Computed values

ωB97M-V//ωB97X-D3(BJ) run on gas-phase dissociative ionization e⁻ + LaMe2 → LaMe⁺ + CH3 + 2 e⁻ (remark: not checked against measurements) finished: 0 K thermochemical limit for the reaction = 7.86 eV
B2GP-PLYP-D3(BJ)//ωB97X-D3(BJ) run on the gas-phase ion-pair formation e⁻ + InMeI2 → InI2⁻ + CH3⁺ + e⁻ (remark: not checked against measurements) finished: 0 K thermochemical limit for the reaction = 8.93 eV
ωB97M-V//ωB97X-D3(BJ) run on gas-phase ion-pair formation e⁻ + Ta(NtBu)F2 → TaF2⁻ + NtBu⁺ (rearranged) + e⁻ (remark: not checked against measurements; a ground state's spin is unsure) finished: 0 K thermochemical limit for the reaction = 10.42 eV
B2GP-PLYP-D3(BJ)//ωB97X-D3(BJ) run on the gas-phase ion-pair formation e⁻ + W(vinyl)F5 → W(vinyl)F4⁺ + F⁻ + e⁻ (remark: not checked against measurements) finished: 0 K thermochemical limit for the reaction = 9.02 eV
r2SCAN-D4//ωB97X-D3(BJ) run on gas-phase EI fragmentation AlH(SH) + e⁻ → [Al(SH)]⁺ + H + 2e⁻ (remark: not checked against measurements) finished: 0 K thermochemical limit for the reaction = 10.35 eV
B2GP-PLYP-D3(BJ)//ωB97X-D3(BJ) run on gas-phase dissociative electron attachment e⁻ + TiCl3(acac) → TiCl2(acac) + Cl⁻, acac: acetylacetonato (remark: not checked against measurements) finished: 0 K thermochemical limit for the reaction = -0.25 eV
r2SCAN-D4//ωB97X-D3(BJ) run on gas-phase dissociative electron attachment e⁻ + AuCl(CNMe) → AuCl⁻ + CNMe, CNMe: methyl isocyanide (remark: not checked against measurements) finished: 0 K thermochemical limit for the reaction = 0.87 eV
CCSD(T)//ωB97X-D3(BJ) run on gas-phase dissociative ionization e⁻ + α-terpinene → C7H9 (SMILES CC1=CC=[C]CC1) + iPr⁺ + 2 e⁻, parent molecule: 1-isopropyl-4-methyl-1,3-cyclohexadiene finished: 0 K thermochemical limit for the reaction = 11.70 eV
PBE0-D3(BJ)//ωB97X-D3(BJ) run on dissociative electron attachment to gas-phase CFCl2 yielding Cl⁻ and CFCl (remark: not checked against measurements) finished: 0 K thermochemical limit for the reaction = -0.71 eV
r2SCAN-D4//ωB97X-D3(BJ) run on gas-phase reaction e + ZnH(SiH3) → Zn(SiH3) + H⁺ + 2e (remark: not checked against measurements) finished: 0 K thermochemical limit for the reaction = 16.77 eV
ωB97M-V//ωB97X-D3(BJ) run on the gas-phase ion-pair formation e⁻ + SeMe2 → SeMe⁻ + CH3⁺ + e⁻ (remark: not checked against measurements) finished: 0 K thermochemical limit for the reaction = 10.68 eV
PBE0-D3(BJ)//ωB97X-D3(BJ) run on electron-impact fragmentation of AsO(OH) gas into the cation As(OH)⁺ and the atomic anion O⁻ (remark: not checked against measurements) finished: 0 K thermochemical limit for the reaction = 12.51 eV
ωB97M-V//ωB97X-D3(BJ) run on gas-phase dissociative ionization e⁻ + SiI(NMe2)2 → Si(NMe2)2⁺ + I + 2 e⁻ (remark: not checked against measurements) finished: 0 K thermochemical limit for the reaction = 8.88 eV
PBE0-D3(BJ)//ωB97X-D3(BJ) run on gas-phase dissociative ionization e⁻ + SiH2(nBu) → SiH(nBu)⁺ + H + 2 e⁻ (remark: not checked against measurements) finished: 0 K thermochemical limit for the reaction = 10.20 eV
B2GP-PLYP-D3(BJ)//ωB97X-D3(BJ) run on gas-phase dissociative ionization e⁻ + tBuCHO → CH3C(CH2)(CH3)CHO⁺ (rearranged) + H + 2 e⁻, parent molecule: 2,2-dimethylpropanal (remark: this method's mean absolute error is over its lab check's limit) finished: 0 K thermochemical limit for the reaction = 10.96 eV
CCSD(T)//ωB97X-D3(BJ) run on gas-phase ion-pair formation e⁻ + HfF(NMe2) → HfF⁺ + NMe2⁻ + e⁻ (remark: not checked against measurements) finished: 0 K thermochemical limit for the reaction = 10.70 eV
ωB97M-V//ωB97X-D3(BJ) run on gas-phase reaction e + SOF → SF + O⁺ + 2e (remark: not checked against measurements; unsure, as CCSD(T) disagrees) finished: 0 K thermochemical limit for the reaction = 19.16 eV
r2SCAN-D4//ωB97X-D3(BJ) run on gas-phase ion-pair formation e⁻ + GeF4(py) → GeF4⁻ + pyridine⁺ + e⁻, py: pyridine (remark: not checked against measurements) finished: 0 K thermochemical limit for the reaction = 8.13 eV
CCSD(T)//ωB97X-D3(BJ) run on gas-phase dissociative attachment (e + GaCl(NH3) → NH3 + GaCl⁻) (remark: not checked against measurements) finished: 0 K thermochemical limit for the reaction = 0.18 eV
B2GP-PLYP-D3(BJ)//ωB97X-D3(BJ) run on dissociative electron attachment to gas-phase IrClBr2 yielding Br⁻ and IrClBr (remark: not checked against measurements) finished: 0 K thermochemical limit for the reaction = -1.09 eV
ωB97M-V//ωB97X-D3(BJ) run on gas-phase dissociative ionization e⁻ + Ru(MeCp)(dmpd) → Ru(dmpd)⁺ + MeCp + 2 e⁻, dmpd: 2,4-dimethylpentadienyl (remark: not checked against measurements) finished: 0 K thermochemical limit for the reaction = 10.93 eV
ωB97M-V//ωB97X-D3(BJ) run on gas-phase dissociative attachment (e + MoCl(CO)5 → CO + MoCl(CO)4⁻) (remark: not checked against measurements) finished: 0 K thermochemical limit for the reaction = -2.18 eV
r2SCAN-D4//ωB97X-D3(BJ) run on the gas-phase dissociative ionization e⁻ + InH2(OMe) → InH2⁺ + OCH3 + 2 e⁻ (remark: not checked against measurements) finished: 0 K thermochemical limit for the reaction = 9.91 eV
B2GP-PLYP-D3(BJ)//ωB97X-D3(BJ) run on gas-phase dissociative ionization e⁻ + Ta(O)Me → TaMe + O⁺ + 2 e⁻ (remark: not checked against measurements) finished: 0 K thermochemical limit for the reaction = 21.77 eV
r2SCAN-D4//ωB97X-D3(BJ) run on the gas-phase dissociative electron attachment e⁻ + SiHMe(OEt) → SiMe(OEt)⁻ + H (remark: not checked against measurements) finished: 0 K thermochemical limit for the reaction = 2.19 eV
CCSD(T)//ωB97X-D3(BJ) run on CF3CH2CHF⁻ + F dissociation channel of electron attachment to an isolated CF3CH2CHF2 molecule, parent molecule: 1,1,1,3,3-pentafluoropropane (remark: not checked against measurements) finished: 0 K thermochemical limit for the reaction = 4.31 eV
PBE0-D3(BJ)//ωB97X-D3(BJ) run on the gas-phase ion-pair formation e⁻ + TaCl5(PH3) → TaCl5⁻ + PH3⁺ + e⁻ (remark: not checked against measurements) finished: 0 K thermochemical limit for the reaction = 7.91 eV
CCSD(T)//ωB97X-D3(BJ) run on gas-phase EI fragmentation AsOF2 + e⁻ → [AsOF]⁺ + F + 2e⁻ (remark: not checked against measurements) finished: 0 K thermochemical limit for the reaction = 13.82 eV
CCSD(T)//ωB97X-D3(BJ) run on gas-phase dissociative ionization e⁻ + GaMe(NH2) → Ga(NH2)⁺ + CH3 + 2 e⁻ (remark: not checked against measurements) finished: 0 K thermochemical limit for the reaction = 9.67 eV
PBE0-D3(BJ)//ωB97X-D3(BJ) run on gas-phase dissociative electron attachment e⁻ + Ru(CO)4(NMe3) → Ru(CO)4⁻ + NMe3 (remark: not checked against measurements) finished: 0 K thermochemical limit for the reaction = -0.91 eV
ωB97M-V//ωB97X-D3(BJ) run on CF2⁻ + F dissociation channel of electron attachment to an isolated CF3 molecule (remark: not checked against measurements) finished: 0 K thermochemical limit for the reaction = 3.38 eV
r2SCAN-D4//ωB97X-D3(BJ) run on gas-phase dissociative electron attachment e⁻ + GaMe2(CF3) → GaMe2 + CF3⁻ (remark: not checked against measurements) finished: 0 K thermochemical limit for the reaction = 1.55 eV